| Crystal | Symmetry | Case | Functional | Maximum power factor per unit relaxation time (PF/τ) at 300 K [×10¹⁰ W/(m K² s)] | Maximum power factor per unit relaxation time (PF/τ) at 600 K [×10¹⁰ W/(m K² s)] | Maximum power factor per unit relaxation time (PF/τ) at 900 K [×10¹⁰ W/(m K² s)] |
|---|---|---|---|---|---|---|
| ErAl3(BO3)4 | R32 | electrons | r2SCAN + spin-orbit coupling | 13 | 17 | 16 |
| Ge<sub>3</sub>Si<sub>2</sub>O<sub>25</sub>P<sub>6</sub> | P-31c, no. 163 | n-type carriers | r2SCAN + spin-orbit coupling | 3.4 | 9.0 | 14 |